Calculated properties

Q: What does hybrid DFT (HSE06) give for hafnium-site barium complexed with hafnium-site zirconium in monoclinic HfO2 in P21/c?
A: The binding energy (isolated defects minus complex) for Ba_Hf′′ + Zr_Hf^× → (Ba_Hf–Zr_Hf)′′ is 0.04 eV.